{"compound": "Hg1 I2 Sr1", "space_group": "R3̄m", "method": "r²SCAN + spin-orbit coupling", "valence-band spin splitting Δ_v [meV]": 0.00, "valence-band spin-splitting coefficient α [eV Å]": 0.00, "conduction-band spin splitting [meV]": 0.00, "CB spin-splitting coefficient α [eV Å]": 0.00}
{"compound": "Cs1 Se1 Tl1", "space_group": "P4/nmm", "method": "r²SCAN+rVV10", "E_hull [meV per atom]": 76, "energy of cohesion [eV per atom]": 2.81, "ρ [g/cc]": 6.14, "formation enthalpy with spin-orbit coupling [eV per atom]": -0.838}
{"compound": "Fe4 Ge2 Sc3 Si2", "space_group": "Immm", "method": "r²SCAN", "net spin moment [μB/atom]": 0.00}
{"compound": "Al2 C1 S1", "space_group": "P4̄m2", "method": "r²SCAN", "electric field gradient V_zz at Al [×10²¹ V/m²]": -5.76, "electric field gradient asymmetry η at the aluminum nucleus": 0.59, "Al quadrupolar coupling constant C_Q (absolute value) [MHz]": 20.4, "highest NQR transition frequency for Al [MHz]": 5.78, "electric field gradient V_zz at C [×10²¹ V/m²]": -0.67, "electric field gradient asymmetry η at the carbon nucleus": 0.00}